First-principles data

Compound; Space group; Case; Method; Remark; Result
reaction AlH(iPr-amd)* → Al(iPr-amd)* + H* on Al-terminated Ni2Al3(10-11); -; iPr-amd: N,N'-diisopropylacetamidinate; r2SCAN+rVV10//rev-vdW-DF2; the same calculation in rev-vdW-DF2 missed its lab check; activation barrier from the adsorbed reactant 0.89 eV
monoclinic ZrO2; P21/c; Hf on Zr's site next to Nb on Zr's site, charge -1, spin 1, about C1 symmetry, nucleus: Hf with 7 O at 2.06 to 2.25 Å, part of the defect, 4.06 Å from the atom with the most spin; HSE; -; "net spin on the atom (in its Voronoi cell) 0.004 electrons; net d spin on the atom (in its PAW sphere) 0.004 electrons"
[TeO2(H3SiO4)(OH)3]²⁻ in aqueous solution; -; "octahedral, singlet, ligand bound by 1 O, protonated at O ×3; ligand, in any protonation state: silicate"; B3LYP-D4/C-PCM with no outer waters; -; "O-H bond length of the most positive H 0.969 Å; zero-point energy 244.3 kJ/mol; coordination number of Te 6"
Si-N bond scission by aqueous H3PO4 in Si(OH)3-NH2 (a model cluster for Si3N4); -; no added explicit waters, c(etchant) = 1 mol dm⁻³, via an associative pathway; ωB97M-V/C-PCM//B3LYP-D4; "this method missed its lab check; the change with temperature is unreliable; ωB97M-V's Si-N barriers are far below those from measured etch rates"; "log10 of the Eyring rate per bond in s⁻¹ (80 °C, 1 mol/L of etchant) 10.9; log10 of the Eyring rate per bond in s⁻¹ (160 °C, 1 mol/L of etchant) 10.5"
pristine Cu(111); -; "F atom (bonded to Nb; F-Nb 1.89 Å; one of 4 alike) of intact adsorbed NbF5, at a coverage of 1.14/nm²"; RPBE ΔSCF on r2SCAN+rVV10 geometries; its lab check passed, but had no case like this; core-level F 1s binding energy (from the Fermi level, calibrated to one measured line) 684.55 eV
the reaction Ir(cyclo[CCHCHCHCH])(CO)2* → Ir(CO)2* + cyclo[CCHCHCHCH]* on Ir(100); -; -; rev-vdW-DF2; "this method puts whole depositions too far uphill; an adsorbate's ring lies on the surface, and has nearly left its metal"; reaction energy (each species adsorbed separately) 0.52 eV
HfSiO4; No. 141; Ti_{Hf}-F_{O} complex, charge 0, spin 1/2, about Cs symmetry, nucleus: O with 1 Si at 1.62 Å, 1 Ti at 2.01 Å and 1 Hf at 2.21 Å, 2.01 Å from the atom with the most spin; r2SCAN on HSE06 geometries; the sign means little, as η is near 1; quadrupole coupling eQVzz/h of ¹⁷O -2.29 MHz
a layer of atomic O on the stepped Ru(10-15) surface; -; 14.8 O atoms/nm²; rev-vdW-DF2; this method missed its lab check on pure metals; mean adsorption energy per O atom (O taken from gaseous H2O minus H2, negative if exothermic) 0.07 eV
aqueous [Ru(H2PO4)2(OH)(H2O)3]; -; "octahedral, doublet, ligand bound by 2 phosphoryl O, protonated at phosphoryl O ×4; ligand, in any protonation state: phosphate"; B3LYP-D4/C-PCM with no outer waters; -; "shortest bond length from Ru to the ligand's phosphoryl O 2.055 Å; longest bond length from Ru to the ligand's phosphoryl O 2.123 Å; bond length from Ru to hydroxide 1.931 Å; shortest bond length from Ru to water 2.088 Å; longest bond length from Ru to water 2.114 Å"
Cl-modified monolayer MoS2 (8.6 Cl/nm²); -; recoil ejection of MoCl5 from the surface, one run with MoCl5 recoiling as a unit at an initial 1.24 eV along the outward normal, bound to the surface by 1 Mo–S bond, its Mo starting 1.66 Å below the uppermost atom, 1.40 nm² supercell at 0 K; r2SCAN molecular dynamics; -; "rise of the MoCl5 (at 58.47 fs) 0.510 Å; rise of the MoCl5 (at 139.15 fs) 1.01 Å; rise of the MoCl5 (at 253.81 fs) 1.51 Å; rise of the MoCl5 (at 385.46 fs) 2.01 Å; rise of the MoCl5 (at 529.84 fs) 2.50 Å; rise of the MoCl5 (at 665.73 fs) 3.00 Å"
clean monoclinic HfO2(-111) surface; -; one impact of a neutral 25 eV Xe atom, incident at 90° to the surface plane, undeflected path 0.80 Å from O and 1.59 Å from Hf, respectively 1.2 and 1.2 Å beneath the highest host atom, depth positive below that atom, target temperature 0 K; r2SCAN molecular dynamics; one trajectory, not a mean; "depth of the projectile (at 1.3 fs) -3.37 Å; depth of the projectile (at 11.6 fs) -2.75 Å; depth of the projectile (at 22.3 fs) -2.10 Å; depth of the projectile (at 33 fs) -1.45 Å; depth of the projectile (at 43.9 fs) -0.83 Å; depth of the projectile (at 58 fs) -0.17 Å"
amorphous SiO2 containing one OH for every six silicon atoms (simulated as Si36O75H6); -; reaction Si-O + H2S → Si-SH + H-O of one molecule with one Si-O bond, at the saddle point for breaking a typical 1.61 Å bond between the Si under attack (4 O neighbors) and the leaving O (2 Si neighbors, bond angle 156°); r2SCAN+rVV10; the glass is a bond-switching model; "imaginary wavenumber with the rest of the glass held still 744 cm-1; distance from the attacked Si to the leaving O 1.94 Å; distance from the attacked Si to the molecule's S 2.35 Å; distance from the molecule's S to the transferred H 1.56 Å; distance from the leaving O to the transferred H 1.26 Å"
alpha-quartz SiO2; P3221; Mg on Si's site next to S on O's site, charge -1, spin 1/2, about C1 symmetry, nucleus: S with 1 Si at 2.08 Å and 1 Mg at 2.53 Å, part of the defect and with the most spin; HSE; the isotropic part lacks core polarization; "isotropic ³³S hyperfine coupling a 25.9 MHz; axial ³³S hyperfine coupling b (A∥ = a + 2b) 76.8 MHz"
InGaZnO4; No. 10; Zn_{Ga}-Li_{Zn} complex, Ga and Zn ordered in rows, charge +1, spin 3/2, about C1 symmetry, nucleus: Li with 5 O at 1.91 to 2.31 Å, part of the defect, 1.97 Å from the atom with the most spin; HSE; -; "principal ⁷Li hyperfine value (smallest in size) -0.12 MHz; principal ⁷Li hyperfine value (middle in size) -2.72 MHz; principal ⁷Li hyperfine value (largest in size) -3.78 MHz"
hydroxylated bixbyite In2O3(111), with 3.4 bridging OH per nm²; -; adsorbed product of the step O-H* + Ti(NMe2)4 → O-Ti(NMe2)3* + HNMe2, coverage 0.56 per nm²; r2SCAN on r2SCAN+rVV10 geometries; the product may have lower forms; shift of the vacuum level by the adsorbate (relative to the adsorbate-free surface) -0.30 eV
reaction CO* → C* + O* on Ru/Si-terminated CsCl-type RuSi(110) precovered with 6.2 CO per nm²; -; lateral cell area: 0.97 nm²; r2SCAN+rVV10//rev-vdW-DF2; not checked against measurements; reaction energy (each species adsorbed separately) 0.15 eV
elementary step NH3* + Cl* → NH2* + HCl* on Si/Ti-terminated Ti5Si3(0001); -; -; optB88-vdW//rev-vdW-DF2; "not checked against measurements; the program warned about an electronic state"; reaction energy (each species adsorbed separately) 2.03 eV
C-type Y2O3; -; Sc_{Y} defect, charge +1, spin 1/2, on the Y site with 6 O at a mean 2.28 Å, about C1 symmetry, nucleus: Sc with 6 O at 2.07 to 2.29 Å, part of the defect, 2.29 Å from the atom with the most spin; r2SCAN on HSE06 geometries; transition-metal guests' couplings missed their lab check; "isotropic ⁴⁵Sc hyperfine coupling a -12.0 MHz; axial ⁴⁵Sc hyperfine coupling b (A∥ = a + 2b) 0.05 MHz"
Ge; -; N_{Ge}-Ga_{Ge} complex, at the measured lattice, charge -1, spin 1/2, about C3v symmetry, nucleus: N with 3 Ge at 2.08 Å and 1 Ga at 2.14 Å, part of the defect, 2.08 Å from the atom with the most spin; HSE; "the cell is far too small for this state; sensitive to the k-mesh"; "principal ¹⁴N hyperfine value (smallest in size) 152 MHz; principal ¹⁴N hyperfine value (middle in size) 152 MHz; principal ¹⁴N hyperfine value (largest in size) 155 MHz; core-polarization part of the isotropic ¹⁴N hyperfine coupling 3.90 MHz"
gas-phase protolysis Ir(EtCp)(CO)2 + HCOOH → Ir(HCOO)(CO)2 + EtCpH; -; EtCpH: 1-ethylcyclopentadiene; transition-state theory with Eckart tunneling on PBE0-D3(BJ)//ωB97X-D3(BJ); "the same calculation in ωB97M-V missed its lab check on rates; part of the path wasn't followed, so the barrier may be higher"; "log10 of the rate constant in cm³ molecule⁻¹ s⁻¹ (100 °C, high-pressure limit) -26.9; log10 of the rate constant in cm³ molecule⁻¹ s⁻¹ (200 °C, high-pressure limit) -24.4; log10 of the rate constant in cm³ molecule⁻¹ s⁻¹ (300 °C, high-pressure limit) -22.8; log10 of the rate constant in cm³ molecule⁻¹ s⁻¹ (400 °C, high-pressure limit) -21.6"
tetragonal SnO; -; Y_{Sn}-Y_{Sn} complex, defect charge of +2; r²SCAN; such values missed their lab check; "initial-state O 1s binding-energy shift from the perfect crystal (mean over 3 atoms 4.2 Å from the defect's centre) 0.12 eV; initial-state O 1s binding-energy shift from the perfect crystal (one atom 4.3 Å from the defect's centre) 0.45 eV; initial-state O 1s binding-energy shift from the perfect crystal (one atom 4.9 Å from the defect's centre) 0.13 eV; initial-state O 1s binding-energy shift from the perfect crystal (one atom 5.6 Å from the defect's centre) 0.42 eV; initial-state O 1s binding-energy shift from the perfect crystal (one atom 6.5 Å from the defect's centre) 0.45 eV"
SiH4(ads) → SiH3(ads) + H(ads) on Si-terminated PtSi(011), axes b < a < c, at an Cl precoverage of 6.3 nm⁻²; -; lateral cell area: 1.58 nm²; r2SCAN+rVV10//rev-vdW-DF2; "not checked against measurements; the surface itself rearranges"; reaction energy (each species adsorbed separately) -0.23 eV
a 5-atom Cu cluster on Si(111), with one H on each top Si atom; -; lowest form found, unreacted with the surface; r2SCAN+rVV10; "this method missed its lab check; an atom lies within the surface; includes the cost of raising sunken adatoms to the surface; includes a change of depth between the clusters; a larger cell may hold a lower, longer shape; rests on an intact structure that is metastable against reacting with the surface"; energy to detach one atom as an isolated adatom 0.56 eV
Mo2C; No. 60; Si hopping between interstitial positions, b > c > a; HSE06 on r2SCAN geometries; "not checked against measurements; a hybrid on so coarse a k-mesh is unreliable in a metal"; migration barrier (along [001]) 1.44 eV